DFT results

According to DFT-HSE06, a Ge-on-Al substitution (GeAl) in ThNiAl in P31m, no. 157 (1-in-9 replacement) has an electronic DOS in a window of about ±0.4 eV centered on the Fermi energy of 0.407 states/eV per atom. At the r2SCAN+D3(BJ) level, the MgV4AlC2 (11-20) surface in P-6m2, no. 187 (4.4 Å thin film) shows an electronic DOS in a window of about ±0.2 eV centered on the Fermi energy of 0.623 states/eV per atom. At the DFT-r2SCAN level, ordered Ga0.6Al0.4P in C2, no. 5 shows an E_form of -0.61 eV atom⁻¹. At the DFT-r2SCAN level, a neutral Ta-site vacancy (VTa) in Ta2WGe3Si3 in C2, no. 5 (cell size N_atoms = 27) shows a mean outward displacement of first-shell atoms from the defect site of -0.069 Å and a max. displacement of host atoms of 0.170 Å.